{"compound": "AgInSn(11-20) slab", "space_group": "R3m, No. 160", "system": "8.4 Å thick film", "method": "MACE-MPA-0 (machine-learned potential)", "surface energy γ [J/m^2]": 0.30}